DFT results

When the reaction Hf(NO3)4 → HfN4O12* (with its ring open) at a full inhibitor layer of aniline (bound by aniline → C6H6N* + ½ H2; 1.9 per nm²), less one molecule per cell, on clean Ru(0001) surface (surface cell area 1.57 nm²) is calculated with rev-vdW-DF2//r2SCAN+rVV10 (remark: not checked against measurements; other bonds change too), the E(adsorbed products) − E(separated reactants) is -6.77 eV.

When the reaction Si2H6* + F* → SiH3SiH2* + HF* on Mo(110) precovered with 10.7 F per nm² (1.12 nm² cell) is calculated with rev-vdW-DF2 (remark: not checked against measurements; the layer rearranges into a higher form than its reference, and a lower one may exist; an adsorbed state may be short-lived; it may split as it lands; the layer has a lower arrangement that the search missed), the energy change of the surface reaction, each species adsorbed on its own is -0.85 eV.